DFT results

Crystal & Symmetry & Theory & Minimum first-shell distance around C [angstrom] & Longest C bond length in the first coordination shell [angstrom] \\
\hline
C2H8N2 & P21/c, #14 & HSE06+D3 & 1.094 & 1.095 \\
C12H4Br4O2 & P21/c & r2SCAN+D3(BJ) & 1.079 & 1.470 \\
C5FeO5 & C2/c, #15 & HSE06+D3 & 1.141 & 1.147 \\
C8H6N2S6 & P21/c, #14 & HSE06+D3 & 1.086 & 1.453 \\